Relaxed structures from a DFT study of an ordered monolayer of the carboxylic acid C12H24O2 (R-COOH → RCOO* + ½ H2, R = undecyl) on bare NiAl(110)

They can include metastable forms, forms that only their symmetry keeps from distorting, and reference structures, such as a clean host or a free molecule. Many lattices were held, and may come from another functional. Learned potentials proposed many of the starting structures, and made any amorphous part.

A slab (8 Al, 12 C, 23 H, 8 Ni and 2 O atoms), relaxed in rev-vdW-DF2 with the first 8 atoms held:
53
Lattice="5.7149 0 0 0 4.0411 0 0 0 42" pbc="T T F"
Al 1.429 0 1
Al 4.286 0 1
Ni 0 2.021 1
Ni 2.857 2.021 1
Ni 0 0 3.021
Ni 2.857 0 3.021
Al 1.429 2.021 3.021
Al 4.286 2.021 3.021
Al 1.421 0.003 5.009
Al 4.294 0.003 5.02
Ni 0.003 2.022 5.046
Ni 2.854 2.024 5.095
Ni 0.016 0.012 6.908
Ni 2.843 0.007 6.854
Al 4.303 2.041 7.322
Al 1.414 2.039 7.387
O 4.004 1.942 9.195
O 1.746 1.926 9.271
C 2.897 1.807 9.821
H 4.706 0.188 11.109
C 2.956 1.441 11.284
H 2.204 0.646 11.443
H 5.058 1.84 11.588
C 4.346 1.012 11.753
H 2.586 2.308 11.867
H 0.459 3.443 13.04
C 4.37 0.58 13.219
H 3.682 3.767 13.37
H 0.732 1.063 13.583
C 0.055 0.195 13.701
H 3.976 1.396 13.858
H 1.928 2.619 14.967
C 0.095 3.756 15.152
H 5.145 2.879 15.268
H 2.163 0.236 15.53
C 1.501 3.395 15.634
H 5.389 0.5 15.81
H 3.386 1.779 16.896
C 1.542 2.897 17.078
H 0.888 2.01 17.18
H 3.603 3.438 17.46
C 2.95 2.55 17.563
H 1.106 3.668 17.744
H 4.84 0.94 18.797
C 3 2.051 19.008
H 2.351 1.16 19.113
H 5.062 2.596 19.363
C 4.416 1.706 19.475
H 2.567 2.819 19.678
C 4.476 1.206 20.917
H 3.841 0.316 21.056
H 5.503 0.933 21.209
H 4.123 1.976 21.621

A slab (8 Al, 12 C, 23 H, 8 Ni and 2 O atoms), relaxed in rev-vdW-DF2 with the first 8 atoms held:
53
Lattice="-2.8575 4.0411 0 -2.8575 -4.0411 0 0 0 42" pbc="T T F"
Ni -2.857 -2.02 1
Al -4.286 0 1
Al -1.429 0 1
Ni -2.857 2.021 1
Al -1.429 -2.021 3.021
Ni -2.857 0 3.021
Ni 0 0 3.021
Al -1.429 2.021 3.021
Ni -2.855 -2.024 5.037
Al -4.283 -0.004 5.01
Al -1.431 -0.003 5.018
Ni -2.859 2.02 5.135
Ni -2.848 -4.024 6.884
Ni -2.866 -0.04 6.896
Al -4.295 2.001 7.39
Al -1.421 1.988 7.358
O -1.724 2.122 9.23
O -3.984 2.16 9.269
C -2.839 2.324 9.823
H -3.663 -0.392 11.106
H -0.475 -0.194 11.167
C -2.811 2.87 11.227
C -4.268 -0.995 11.807
H -3.76 -1.977 11.862
H -3.451 2.235 11.867
H -2.27 0.442 13.081
H -4.792 0.641 13.122
C -4.286 -0.343 13.187
H -2.387 -1.143 13.849
C -2.888 -0.157 13.778
H -4.901 -0.947 13.882
H -3.73 -2.757 15.042
H -3.391 1.492 15.086
C -2.891 0.506 15.155
C -1.491 0.687 15.741
H -0.992 -0.301 15.811
H -3.508 -0.094 15.852
H -2.33 -1.908 17.015
H -1.988 2.338 17.047
C -1.49 1.35 17.117
C -2.949 -2.513 17.707
H -5.307 0.541 17.769
H -2.11 0.753 17.813
H -0.937 -1.075 18.997
H -3.451 -0.875 19.029
C -2.95 -1.863 19.09
C -1.552 -1.686 19.684
H -3.912 1.368 19.735
H -3.567 -2.47 19.781
C -1.569 -1.05 21.073
H -2.054 -0.059 21.05
H -3.409 3.126 21.473
H -2.131 -1.675 21.787

A slab (8 Al, 12 C, 23 H, 8 Ni and 2 O atoms), relaxed in rev-vdW-DF2 with the first 8 atoms held:
53
Lattice="-2.8575 4.0411 0 -2.8575 -4.0411 0 0 0 42" pbc="T T F"
Ni -2.857 -2.02 1
Al -4.286 0 1
Al -1.429 0 1
Ni -2.857 2.021 1
Al -1.429 -2.021 3.021
Ni -2.857 0 3.021
Ni 0 0 3.021
Al -1.429 2.021 3.021
Ni -2.854 -2.016 5.037
Al -4.289 0.004 5.015
Al -1.425 0.005 5.012
Ni -2.859 2.022 5.136
Ni -2.862 -3.998 6.897
Ni -2.853 -0.016 6.882
Al -4.278 -1.985 7.366
Al -1.437 -1.991 7.387
O -1.725 1.882 9.239
O -3.985 1.856 9.263
C -2.845 1.631 9.807
H -3.057 -0.147 10.84
C -2.832 0.906 11.123
H -0.686 0.716 11.211
H -3.691 1.244 11.727
C -1.517 0.964 11.896
H -4.191 -2.043 12.243
H -1.659 -1.026 12.723
C -1.516 0.009 13.089
H -5.076 -0.065 13.267
H -2.388 0.219 13.739
C -0.24 0.084 13.925
H -2.993 -2.938 14.346
H -3.107 2.079 14.627
C -3.056 3.099 15.056
H -3.765 -0.887 15.312
H -1.106 -0.835 15.682
C -4.674 -0.823 15.942
H -4.65 0.182 16.408
H -1.736 1.146 16.562
C -1.749 2.149 17.032
H -2.47 -1.761 17.346
H -2.676 2.184 17.638
C -3.396 -1.744 17.954
H -3.422 -0.747 18.434
H -0.407 0.219 18.549
C -3.313 -2.826 19.03
H -4.043 1.378 19.371
H -1.39 1.214 19.625
C -2.117 -2.655 19.968
H -2.165 -1.655 20.439
H -4.828 -0.698 20.603
C -4.903 0.308 21.049
H -2.95 -3.719 21.681
H -4.032 0.45 21.708

A slab (20 Al, 24 C, 46 H, 20 Ni and 4 O atoms), relaxed in rev-vdW-DF2 with the first 20 atoms held:
114
Lattice="-8.5724 8.0821 0 -2.8575 -4.0411 0 0 0 42" pbc="T T F"
Ni -2.857 -2.02 1
Al -4.286 0 1
Al -1.429 0 1
Ni -8.572 2.021 1
Ni -5.715 2.021 1
Ni -2.858 2.021 1
Al -10.001 4.041 1
Al -7.144 4.041 1
Al -4.286 4.041 1
Ni -8.572 6.062 1
Al -4.286 -2.021 3.021
Al -1.429 -2.021 3.021
Ni -5.715 0 3.021
Ni -2.857 0 3.021
Ni 0 0 3.021
Al -7.144 2.021 3.021
Al -4.286 2.021 3.021
Ni -8.572 4.041 3.021
Ni -5.715 4.041 3.021
Al -7.144 6.062 3.021
Ni -2.865 -2.021 5.03
Al -4.291 -0.002 5.031
Al -1.439 -0.002 5.017
Ni -8.578 2.009 5.034
Ni -5.701 2.025 5.03
Al -9.997 4.037 5.035
Al -7.134 4.033 5.031
Al -4.288 4.043 5.03
Ni -2.861 2.024 5.148
Ni -8.576 6.057 5.145
Ni -5.719 0.02 6.911
Ni -2.864 -0.024 6.909
Ni -0.028 0.026 6.888
Ni -8.552 4.006 6.906
Ni -5.699 4.028 6.945
Al -7.133 2.012 7.196
Al -1.449 -2.04 7.347
Al -7.114 6.051 7.33
Al -4.284 -2.034 7.393
Al -4.307 1.998 7.426
O -9.697 6.099 9.219
O -7.436 6.141 9.186
O -4.579 -1.874 9.271
O -3.98 2.165 9.303
C -8.56 6.223 9.794
C -2.841 2.381 9.854
H -5.69 0.104 10.929
C -5.684 -0.976 11.197
H -7.761 3.865 11.346
C -8.536 6.574 11.252
H -8.405 7.676 11.271
H -3.566 -1.277 11.481
H -6.468 6.018 11.493
H -3.786 2.865 11.703
H -9.53 6.36 11.677
C -7.418 5.895 12.04
C -4.485 -1.292 12.094
H -1.89 0.601 12.053
C -7.682 4.414 12.305
H -5.63 3.83 12.632
H -4.381 -0.49 12.847
C -1.773 1.404 12.806
H -6.986 1.704 12.767
H -8.663 4.306 12.809
H -7.298 6.415 13.005
H -2.528 -3.039 13.162
C -6.591 3.798 13.179
H -2.714 1.408 13.391
C -6.868 2.371 13.643
C -3.47 -2.974 13.744
H -1.02 -1.054 13.785
H -4.814 1.795 13.998
H -6.45 4.436 14.074
H -7.836 2.344 14.181
H -6.23 -0.274 14.36
H -3.322 -2.144 14.461
C -0.829 -0.239 14.507
C -5.769 1.837 14.56
H -10.15 3.432 14.851
H -1.754 -0.159 15.111
C -6.058 0.466 15.165
H -8.556 5.313 15.167
H -5.599 2.561 15.38
C -8.243 7.435 15.418
H -3.997 -0.093 15.49
H -7.005 0.513 15.737
H -2.526 1.906 15.986
C -8.427 6.034 15.999
C -4.933 -0.019 16.079
H -10.987 4.127 16.237
H -6.328 5.625 16.319
H -7.609 3.458 16.576
H -9.373 5.997 16.575
C -5.207 -1.36 16.756
H -4.739 0.746 16.853
C -7.277 5.572 16.89
H -3.135 -1.863 17.094
H -3.288 2.748 17.34
C -7.464 4.153 17.426
H -1.637 0.098 17.629
C -4.072 -1.803 17.68
H -5.371 3.698 17.677
H -7.159 6.274 17.737
H -6.67 1.533 18.017
H -8.399 4.106 18.017
C -6.296 3.665 18.282
H -3.902 -1.021 18.442
C -1.479 0.9 18.367
C -6.499 2.255 18.832
H -0.638 0.601 19.014
H -2.383 0.952 18.996
H -6.135 4.37 19.117
H -5.624 1.912 19.407
H -7.375 2.213 19.499

A slab (20 Al, 24 C, 46 H, 20 Ni and 4 O atoms), relaxed in rev-vdW-DF2 with the first 20 atoms held:
114
Lattice="2.8575 8.0821 0 -5.7149 4.0411 0 0 0 42" pbc="T T F"
Ni -2.857 2.021 1
Ni 0 2.021 1
Al -4.286 4.041 1
Al -1.429 4.041 1
Al 1.429 4.041 1
Ni -2.857 6.062 1
Ni 0 6.062 1
Al -1.429 8.082 1
Al 1.429 8.082 1
Ni -2.858 10.103 1
Ni 0 0 3.021
Al -1.429 2.021 3.021
Ni -2.857 4.041 3.021
Ni 0 4.041 3.021
Al -4.286 6.062 3.021
Al -1.429 6.062 3.021
Al 1.429 6.062 3.021
Ni -2.857 8.082 3.021
Ni 0 8.082 3.021
Al -1.429 10.103 3.021
Ni 0.006 2.023 5.018
Al -4.287 4.04 5.028
Al -1.425 4.039 5.019
Al 1.417 4.039 5.02
Al -1.422 8.081 5.033
Al 1.43 8.084 5.01
Ni -0.004 10.097 5.021
Ni -2.858 6.054 5.124
Ni 0.002 6.061 5.08
Ni -2.864 10.108 5.123
Ni -0.007 0.021 6.896
Ni -2.853 4.018 6.897
Ni -0.004 4.039 6.929
Ni -2.885 8.079 6.874
Ni 0.038 8.079 6.917
Al -1.421 2.023 7.195
Al -1.415 6.079 7.334
Al -1.393 10.089 7.347
Al -4.324 6.059 7.417
Al 1.422 6.052 7.392
O -1.728 6.112 9.19
O -1.685 10.124 9.224
O -3.976 5.951 9.301
O 1.769 6.063 9.262
C -2.815 5.935 9.843
C -2.806 10.196 9.838
H -1.418 3.926 11.017
H -0.543 5.431 11.259
C -2.687 5.654 11.319
C -2.808 10.484 11.316
H -3.542 2.757 11.374
H 2.495 7.47 11.394
H -0.895 8.347 11.513
C -1.413 4.855 11.62
H -3.6 5.136 11.654
H -2.665 6.626 11.848
H -3.566 9.83 11.783
C -1.458 10.39 12.02
C -1.028 8.975 12.416
H -1.76 1.246 12.57
H 0.023 2.782 12.752
H 0.911 4.296 12.924
H -1.502 11.004 12.938
H -1.829 8.506 13.021
C -1.233 4.512 13.095
H 0.733 6.888 13.169
C 0.267 9.007 13.229
C 0.055 3.723 13.336
H -2.098 3.926 13.461
H -1.217 5.44 13.697
C 0.643 7.697 13.917
H -0.118 0.116 14.032
H 0.18 9.793 14.005
H -4.088 5.755 14.476
H -3.243 7.301 14.6
H -0.174 7.391 14.6
H -3.159 9.79 14.61
C 1.944 7.827 14.708
C 0.325 3.411 14.807
C -4.074 6.711 15.036
H -0.511 2.81 15.214
H 0.329 4.354 15.385
C -3.297 10.578 15.376
H -4.074 3.068 15.47
H 1.822 8.61 15.481
H -2.458 4.749 16.135
H 1.631 6.161 16.059
H -1.375 8.696 16.076
C -1.997 10.767 16.157
H -1.619 6.295 16.277
C -3.765 6.43 16.507
C -2.441 5.693 16.712
C -1.489 9.496 16.835
H -2.266 1.995 16.85
H -4.591 5.835 16.946
H -2.142 11.557 16.92
H -3.749 7.384 17.067
H 0.508 7.622 17.49
H -2.252 9.131 17.55
C -0.161 9.697 17.566
H -0.789 3.741 17.72
H 0.032 5.284 17.953
C -2.115 5.382 18.172
C 0.358 8.424 18.232
H -3.141 2.408 18.327
C -0.784 4.65 18.348
H -2.928 4.768 18.606
H 1.319 8.595 18.743
H -2.1 6.322 18.758
H -0.357 8.05 18.982
C -0.483 4.269 19.796
H 0.485 3.751 19.886
H -1.259 3.595 20.195
H -0.45 5.158 20.445

A slab (20 Al, 24 C, 46 H, 20 Ni and 4 O atoms), relaxed in rev-vdW-DF2 with the first 20 atoms held:
114
Lattice="-8.5724 8.0821 0 -2.8575 -4.0411 0 0 0 42" pbc="T T F"
Ni -2.857 -2.02 1
Al -4.286 0 1
Al -1.429 0 1
Ni -8.572 2.021 1
Ni -5.715 2.021 1
Ni -2.858 2.021 1
Al -10.001 4.041 1
Al -7.144 4.041 1
Al -4.286 4.041 1
Ni -8.572 6.062 1
Al -4.286 -2.021 3.021
Al -1.429 -2.021 3.021
Ni -5.715 0 3.021
Ni -2.857 0 3.021
Ni 0 0 3.021
Al -7.144 2.021 3.021
Al -4.286 2.021 3.021
Ni -8.572 4.041 3.021
Ni -5.715 4.041 3.021
Al -7.144 6.062 3.021
Al -1.389 0.026 5.022
Ni -5.751 1.978 5.041
Al -7.142 4.02 5.038
Al -4.354 4.02 4.978
Al -9.981 4.059 5.017
Ni -2.817 -1.967 5.083
Al -4.284 0.003 5.098
Ni -8.596 2.001 5.05
Ni -2.857 2.026 5.146
Ni -8.534 6.065 5.13
Ni -5.957 -0.044 6.872
Ni -8.567 4.013 6.919
Ni -11.353 4.089 6.917
Ni -2.688 0.053 6.952
Ni -5.749 4.012 6.988
Al -7.184 2.016 7.224
Al -4.38 1.959 7.218
Al -4.184 -1.959 7.259
Al -9.939 6.086 7.326
Al -7.113 6.062 7.416
O -3.684 0.762 8.718
O -4.368 -1.346 9.099
O -9.73 6.05 9.214
O -7.47 5.988 9.293
C -4.324 -0.116 9.428
C -8.626 5.887 9.84
H -4.908 2.463 10.23
H -6.177 0.267 10.279
C -5.12 0.35 10.612
C -4.833 1.77 11.088
H -8.794 4.337 11.21
C -8.695 5.443 11.273
H -5.006 -0.394 11.42
H -2.222 -2.193 11.518
H -1.107 0.036 11.487
H -3.791 1.834 11.451
H -7.723 5.646 11.747
H -6.841 2.146 11.785
H -5.62 4.333 11.809
C -9.853 6.034 12.075
C -5.808 2.216 12.177
C -1.084 -0.57 12.414
C -5.552 3.638 12.669
H -8.648 7.65 12.851
H -4.751 -1.977 13.033
H -3.137 -0.122 12.954
H -5.762 1.516 13.035
H -4.515 3.719 13.048
H -9.951 5.462 13.016
C -2.129 -0.057 13.406
H -9.166 2.157 13.351
H -7.563 3.969 13.394
C -6.526 4.083 13.76
C -1.88 1.368 13.894
C -6.307 5.521 14.229
H -3.716 -2.607 14.316
H -2.151 -0.734 14.283
H -3.913 1.771 14.523
H -5.51 -0.087 14.625
H -6.444 3.4 14.628
H -8.154 1.573 14.67
H -10.003 4.071 14.828
H -8.362 5.914 14.789
C -2.891 1.828 14.945
C -7.353 6.001 15.236
C -5.497 -0.802 15.472
C -9.988 3.395 15.706
H -2.879 1.116 15.794
H -4.478 -0.742 15.899
H -8.972 3.487 16.136
H -4.676 3.625 16.085
H -7.357 5.325 16.112
H -6.232 1.76 16.198
H -2.251 -2.099 16.293
H -0.605 -0.26 16.302
C -6.517 -0.357 16.52
C -11.017 3.877 16.728
C -6.279 1.055 17.051
C -2.222 -2.763 17.179
H -3.652 2.969 17.365
H -5.285 1.105 17.536
H -8.341 1.468 17.536
H -9.775 5.416 17.595
H -8.138 7.252 17.613
H -7.078 3.663 17.718
H -4.273 -2.377 17.819
C -7.354 1.523 18.032
C -3.246 -2.287 18.209
H -3.083 -1.233 18.487
C -7.122 2.941 18.549
H -7.403 0.82 18.882
H -3.188 -2.89 19.13
H -6.169 3.013 19.095
H -7.926 3.263 19.23
